DFT results

When NiAuTe in No. 129 is calculated with r²SCAN+rVV10, the formation energy per atom is 0.03 eV per atom.
We ran SevenNet-l3i5 (machine-learned potential) on NdTeSe2O in P4/nmm and found that its formation energy per atom is -1.50 eV per atom.
When WRu2Pd in P4/mmm is calculated with r2SCAN, the formation energy per atom is 0.02 eV per atom.
When Sr$_2$AuSb in No. 225 is calculated with r2SCAN, the formation energy per atom is -1.07 eV per atom.
When AlFBrI in R3m is calculated with PBEsol (remark: doubtful: it includes the strain energy of another functional's geometry), the formation energy per atom is -1.31 eV per atom.
We ran MS0 on RbSrMg$_4$ in No. 216 and found that its formation energy per atom is 0.10 eV per atom.
When Hf$_2$Ru$_3$Sn in No. 164 is calculated with r2SCAN, the formation energy per atom is -0.75 eV per atom.
We ran HSE06 on TiNiPtAl in No. 216 and found that its formation energy per atom is -0.90 eV per atom.
We ran r²SCAN+rVV10+SOC on LaPdPb$_2$Si in No. 107 and found that its formation energy per atom is -0.49 eV per atom.
We ran HSE06 on Al$_4$N$_3$P in No. 156 and found that its formation energy per atom is -1.05 eV per atom.
When Na$_2$Cu$_2$SnTe$_4$ in No. 12 is calculated with MACE-MPA-0 (machine-learned potential), the formation energy per atom is -0.42 eV per atom.
We ran PBEsol on Co$_2$PtNi$_2$ in No. 12 and found that its formation energy per atom is -0.04 eV per atom.
When GaAsO4 in I41/amd is calculated with vdW-DF-cx, the formation energy per atom is -1.37 eV per atom. In experiments on GaAsO4 (P3121), the formation enthalpy is -240.6 kcal/mol (298 K).
When ZrTaNbSi$_6$ in No. 3 is calculated with r2SCAN, the formation energy per atom is -0.50 eV per atom.
When BaSrCa$_2$Pt in No. 123 is calculated with PBEsol+SOC (remark: doubtful: it includes the strain energy of another functional's geometry), the formation energy per atom is -0.37 eV per atom.
We ran r2SCAN on Ba$_2$LuPO$_6$ in No. 225 and found that its formation energy per atom is -3.06 eV per atom.